LiTaRuSi in F-43m, neutral Si vacancy, 32-atom cell, from the pure elements
functional: PBEsol
E_form: 5.1 eV

triclinic ZrSn4S2Se8 in P1, neutral V(Se) (site 5 of 8), 30-atom cell, from the pure elements
functional: r2SCAN+D3(BJ)
E_form: 2.5 eV

trigonal Cd2SeTe in P3m1, neutral Cd(Te), 36-atom cell, from the pure elements
functional: MACE-MPA-0+D3(BJ) (machine-learned potential)
E_form: 2.3 eV

monoclinic BeZn3SeTe3 in Cm, neutral Se(Te) (next to 4 Zn), 32-atom cell, from the pure elements
functional: SCAN+rVV10
remark: doubtful: it includes the strain energy of another functional's geometry
E_form: -0.6 eV

Ru2Rh3CoAl6 in I4/mmm, neutral Rh vacancy (8-fold site), 24-atom cell, from the pure elements
functional: HSE06
remark: doubtful: it includes the strain energy of another functional's geometry
E_form: 3.3 eV

triclinic Sn5Ge2Si5 in P1, neutral V(Ge) (next to 2 Si and 2 Sn), 24-atom cell, from the pure elements
functional: PET-OMAD-S (machine-learned potential)
E_form: 1.7 eV

Zr2RuGe2 in P4/mbm, neutral Ru vacancy, 30-atom cell, from the pure elements
functional: r2SCAN
E_form: 2.3 eV

orthorhombic Mo4NiCuAl10 in Pmmm, neutral V(Mo) (site 2 of 3), 32-atom cell, from the pure elements
functional: SCAN+rVV10
remark: doubtful: it includes the strain energy of another functional's geometry
E_form: 2.1 eV

RbK4CuSb2 in R-3m, neutral Rb vacancy, 32-atom cell, from the pure elements
functional: PBEsol
E_form: 0.8 eV

tetragonal Ti2NbMn3 in P4/mmm, neutral V(Nb), 24-atom cell, from the pure elements
functional: PBEsol
E_form: 4.4 eV

V2MoFe in P4/mmm, neutral Mo-on-V antisite, 32-atom cell, from the pure elements
functional: vdW-DF2
remark: doubtful: it includes the strain energy of another functional's geometry
E_form: 1.0 eV

ferroelectric RDP (RbH2PO4), neutral V(Rb), 32-atom cell, from the pure elements
functional: SCAN
remark: doubtful: it includes the strain energy of another functional's geometry
E_form: 5.9 eV

hexagonal Ba4SrIn6 in P-6m2, neutral V(In) (5-fold site), 33-atom cell, from the pure elements
functional: r2SCAN+rVV10
E_form: 1.3 eV

tetragonal TiCoSi in P4/nmm, neutral Ti(Si), 24-atom cell, from the pure elements
functional: r2SCAN
E_form: 3.0 eV

cubic AuInCr4S8 in F-43m, neutral Cr(i), 28-atom cell, from the pure elements
functional: r2SCAN
E_form: 2.0 eV

tetragonal Ga2PBi in I-42d, neutral V(P), 32-atom cell, from the pure elements
functional: r2SCAN+D3(BJ)-ATM+SOC
remark: doubtful: it includes the strain energy of another functional's geometry
E_form: 3.0 eV